NiAl₅(112̄0) slab in P3̄m1, trigonal, 8.4 Å thick; HSE06; calculated energy gap: 0.00 eV
In₈GaSn₆ in R3̄, rhombohedral, magnesium on the indium site (MgIn) (13-fold site), 1-in-16 replacement; PBEsol; cell parameter a: 8.341 Å; unit-cell edge length c: 19.20 Å; doped-site bond distance d_avg, averaged over the 13 nearest neighbours: 3.352 Å; relative change in mean atomic volume: -0.977 %
cubic perovskite SrFeO3 in Pm-3m, B substituting for O, 1 in 24; r²SCAN+rVV10 (remark: doubtful: it includes the strain energy of another functional's geometry); ΔE_sub: -0.10 eV
MoPd₉Ag₂ in P4/mmm, tetragonal, magnesium on the silver site (MgAg), 1-in-4 replacement; HSE06; density of states within about 0.4 eV of the Fermi energy: 0.580 states/eV per atom
NpPd₂Ge₂(100) slab in I4/mmm, tetragonal, 4.1 Å thick; PBEsol+SOC; total magnetic moment per atom: 0.76 μB/atom
VAl₁₂(001) slab in Im3̄, cubic, 11.3 Å thick; r²SCAN (remark: doubtful: the cells may be in different spin or electronic states, so their differences needn't come from the stated change); surface energy γ: 1.17 J m⁻²
ZrNiGe in P4/nmm, (100) surface, 13.3 Å film; HSE06 (remark: doubtful: it includes the strain energy of another functional's geometry); surface energy γ: 2.28 J m⁻²
Mg₉InSn₂ in P4/mmm, tetragonal, lead on the indium site (PbIn), 1-in-4 replacement; r²SCAN+SOC (remark: doubtful: it includes the strain energy of another functional's geometry); ΔE_sub: 0.07 eV
AgZn₄(110) slab in I4/m, tetragonal, 4.3 Å thick; LDA (remark: doubtful); density of states within about 0.2 eV of the Fermi energy: 0.392 states/eV per atom
TlI₃ in Pnma, orthorhombic; PBEsol; volume: 38.3 A^3/atom
Cd₄ZnSeTe₄ in R3m, rhombohedral; PBEsol; E_form: -0.40 eV per atom
CsAuSe₂S in C2/c, monoclinic, neutral sulfur vacancy (VS), supercell of 30 atoms; HSE06; mean radial shift ⟨Δr⟩ of the defect's first neighbours (negative if inward): -0.505 Å; maximum host-atom displacement: 0.612 Å
WTi₃Mo₂C₆ in C2/m, monoclinic, neutral titanium vacancy (VTi) (site 2 of 2), 36-site supercell, all Δμ = 0 relative to the elemental phases; r²SCAN+SOC (remark: doubtful: it includes the strain energy of another functional's geometry); formation energy E_f: 5.33 eV
ScCo₄Sn₂Ge₄(001) slab in I4̄2m, tetragonal, 8.3 Å thick; r²SCAN; work function Φ: 4.90 eV
SnPbGe₅Se₅Te₂ in Imm2, orthorhombic; vdW-DF-C09 (remark: doubtful: it includes the strain energy of another functional's geometry); E_form: -0.28 eV per atom
MgPd₇Sb₂As₂(100) slab in C2/m, monoclinic, 8.1 Å thick; r²SCAN; work function Φ: 4.49 eV